{"formula": "Ga6P3AsSb2", "sg": "P3m1", "xc": "r2SCAN meta-GGA", "formation energy [eV per atom]": -0.34}